First-principles data

Task: estimate the B2GP-PLYP-D3(BJ)//ωB97X-D3(BJ) result for gaseous Ge(SH)4 (name: tetrakis(sulfanyl)germane) (remark: not checked against measurements).
Answer: IE_v 9.31 eV, adiabatic ionization energy (AIE) 8.95 eV, adiabatic electron affinity EA_ad 1.01 eV and E(neutral) − E(anion) at the anion's equilibrium geometry 2.42 eV

Task: estimate the HSE06-D3(BJ)//r2SCAN+rVV10 result for the reaction O-H* + MoO2(acac)2 → O-MoO(OH)(acac)2* (MoO2(acac)2 = bis(acetylacetonato)dioxomolybdenum) on β-Si₃N₄(0001) with 6.0 OH/nm² and 6.0 NH/nm² (1.50 nm² cell) (remark: r2SCAN+rVV10 missed its lab check on barriers; a higher saddle may lie on the way; an unconfirmed saddle; the slab has a lower form).
Answer: barrier height measured from the adsorbed state 1.50 eV and TS energy relative to separated reactants 0.03 eV

Q: What does r2SCAN + SOC + Boltzmann transport with a constant mean free path give for ScCd₃ (space group P6₃/mmc, no. 194) (r2SCAN structure) (remark: not checked against measurements)?
A: The orbital MR (B ⊥ I, Bλ = 100 T nm, three-axis average) is 1.9 %, the orbital MR (B ⊥ I, Bλ = 1000 T nm, three-axis average) is 60 %, the longitudinal orbital MR (three-axis average, field × mean free path = 100 T nm) is 0.52 % and the longitudinal orbital MR (three-axis average, field × mean free path = 1000 T nm) is 12 %.

Q: What does DFT-HSE06 give for Ta on Hf's site in HfZrO4 (space group Pc) (an ordered alloy, in its lowest form at each charge) (remark: the supercell may bias an open shell's anisotropy; not checked against measurements)?
A: The ΔE^f (q = -1, EF = Ev, hydrostatic, ΔV/V0 = -1.5%) is 25 meV, the ΔE^f (q = -1, EF = Ev, hydrostatic, ΔV/V0 = +1.5%) is -14 meV, the change in defect formation energy at -2% biaxial strain in the (001) plane for charge state -1, with the Fermi level at the VBM is 0 meV, the change in defect formation energy at +2% biaxial strain in the (001) plane for charge state -1, with the Fermi level at the VBM is 6 meV, the change in defect formation energy at -1% strain under uniaxial stress along [100], charge state -1, Fermi level at the VBM is -34 meV and the change in defect formation energy at +1% strain under uniaxial stress along [100], charge state -1, Fermi level at the VBM is 30 meV.

Task: estimate the a mean-field microkinetic model on RPBE//rev-vdW-DF2 (worse than guessing on published processes) result for thermally activated ALD of Ir on iridium (111) with an IrCl₃ half-cycle followed by the AlH₃(N(CH₃)₃) half-cycle (doses: 10 Pa for 2 s then 100 Pa for 10 s, with 5 s purges) (remark: this model missed its lab check; some by-products' volatility is assumed; unlimited, CVD-like growth from an endless supply of gas, off the film's composition, with solid C favoured; the co-reactant alone keeps depositing its own metal).
Answer: net per-cycle Ir growth at 200 °C 0.40 atoms/nm² and net per-cycle Ir growth at 400 °C 700 atoms/nm²

Q: What does binary-encounter-Bethe (BEB) theory on Hartree-Fock orbitals with an ωB97M-V threshold give for gaseous TiF4(C2H4) (name: (ethylene)tetrafluorotitanium) (remark: not checked against measurements; Hartree-Fock's electronic state may differ from DFT's)?
A: The total electron-impact ionization cross section at the peak is 10.7 Å² and the electron impact energy at maximum σ_ion is 106 eV.

Task: estimate the HSE06 on r2SCAN geometries result for a Ga atom (bonded to 5 O; to 4 O without the defect; 3.32 Å from the defect) at an O vacancy (charge 0; the missing O was bonded to 2 In and 1 Zn; nearest metals Zn at 1.6 Å, In at 1.9 Å, In at 1.9 Å, Ga at 3.3 Å and Zn at 3.6 Å) in amorphous InGaZnO4 (cooled at 3 K/ps) (remark: such values missed their lab check; a learned potential made the glass).
Answer: nuclear quadrupole coupling constant C_Q of ⁷¹Ga -13.1 MHz

Q: What does DFT-r2SCAN give for substitutional S on the Mo site at the maximum of the generalized stacking fault energy (GSFE) curve for 1/2[111̄] slip on the (112) plane in molybdenum (space group Im3̄m, no. 229)?
A: The Bader charge on S at the site closest to the fault plane is -1.11 e, the nearest-neighbor distance of S on the site nearest the fault plane is 2.434 angstrom, the Bader charge on S in the bulk-like region far from the fault is -1.05 e, the nearest-neighbor distance of S far from the fault is 2.594 angstrom and the relaxation volume Ω_rel in the bulk-like region distant from the fault is -3.3 Å³.

Q: What does r2SCAN+rVV10 give for Mg/Ti co-substituted wurtzite GaN with cation-site fractions of 8.33% Mg and 8.33% Ti ((0001) film at +2% biaxial strain, one quasi-random Ga40Mg4Ti4N48 cell) (remark: not checked against measurements)?
A: The electromechanical coupling factor kt² is 5.3 %.

Q: What does r2SCAN+rVV10 give for a surface O atom (bonded to Si, and to Si of the adsorbate; accepting an H bond from O; 0.1 Å above the adsorbate-free surface's top heavy atom) beside the adsorbed product of the step O-H* + SiMe3(NMe2) → O-SiMe3* + HNMe2 on α-quartz SiO2(0001) with 9.7 geminal silanols per nm² (coverage 0.70 per nm²) (remark: the product may have lower forms)?
A: The O–Si bond length is 1.62 angstrom, the O(surface)-Si(adsorbate) bond distance is 1.68 angstrom and the length of the hydrogen bond accepted from oxygen, measured between H and the acceptor is 1.80 angstrom.

Q: What does DFT-r2SCAN give for C on Ge's site next to interstitial O in diamond-cubic Ge (space group Fd-3m) (at the measured lattice, charge 0)?
A: The Bader charge of one Ge atom 3.5 Å from the defect center (lower value of the 2 types at that distance) is -0.03 e, the net Bader charge of one germanium atom located 3.5 Å from the center of the defect, for the higher-valued of 2 kinds of site there is 0.03 e, the mean QTAIM charge q(Ge) of 2 atoms 3.9 Å from the centre of the defect is 0.00 e, the mean QTAIM charge q(Ge) of 2 atoms 4.6 Å from the centre of the defect is -0.02 e, the Bader atomic charge at a single Ge site (distance to defect centre: 5.1 Å) is -0.03 e and the mean QTAIM charge q(Ge) of 2 atoms 6.1 Å from the centre of the defect is -0.01 e.

Q: What does r2SCAN+rVV10 on rev-vdW-DF2 geometries give for an ordered monolayer of the amine C8H19N (R-NH2 → RNH2*, R = octyl) on bare α-Al2O3(0001) (5.11 molecules per nm², 1 per cell) (remark: this kind of calculation missed its lab check; such changes were mostly too negative)?
A: The work function shift relative to the uncoated surface, from the vacuum potential step in the absence of band bending is -3.77 eV.